Within HSE06 hybrid DFT, orthorhombic PtNiGeSi (space group Pmc2_1) is found to have a volume of 14.1 Å³ per atom.